Simulation summary

Compound & Space group & Case & Method & Remark & Result & expt. \\
\hline
Sr2HfTiO6 & P4/mmm, #123 & - & PBEsol & - & onset of strong absorption (10 per μm) 3.150 eV; reflectance at 589 nm 18.51 %; refractive index at 589 nm 2.510; extinction coefficient at 589 nm 0.005; refractive index at 193 nm 2.591; extinction coefficient at 193 nm 0.970 & - \\
MgZnMo2N4 & P-3m1, #164 & -1.2% uniaxial strain along [0001] & PBEsol & - & hole mass (harmonic mean over directions) 0.641 m_e; energy relative to the unstrained cell 2.638 meV/atom; uniaxial stress, positive in tension -7.032 GPa & - \\
BeZnSeTe & Pmm2 & - & evGW@r²SCAN & - & calculated smallest direct gap 2.882 eV & - \\
SrGe4Se4S & Immm, #71 & - & r²SCAN & - & calculated band gap 0.7 eV & - \\
Al2Cu & I4/mmm & - & RPA@r²SCAN & - & energy of formation -0.1 eV/atom & Al2Cu (I4/mcm): formation enthalpy -9.75 kcal/mol, or -0.141 eV/atom (298 K) \\
ScTa2In4 & I4/mmm & - & PET-MAD-S 1.6 (machine-learned potential) & - & volume 21 Å³/atom & - \\
LuYTl6 & P4/mmm, #123 & - & PBEsol & - & density of states within about 0.2 eV of the Fermi level 0.454 states/eV per atom & - \\
Ti4S5Se2Te & P3m1 & - & rev-vdW-DF2 & - & energy of formation -1.2 eV/atom & - \\
Ba2MgAs2 & Cmc21, #36 & - & PBEsol & - & energy of formation -1.1 eV/atom & - \\
Y2Zr2Rh3 & R-3m, #166 & -1% biaxial strain in the (0001) plane & r²SCAN & - & density of states within about 0.2 eV of the Fermi level 0.564 states/eV per atom; energy relative to the unstrained cell 1.933 meV/atom; mean in-plane stress, positive in tension -1.277 GPa & - \\
WMoTe4 & Cmm2 & - & rMS-RPBEl & doubtful & mean electron mass 0.59 m_e & - \\
Ga2S2Te & R-3m, #166 & -2% biaxial strain in the (0001) plane & rev-vdW-DF2 & - & volume 21 Å³/atom & - \\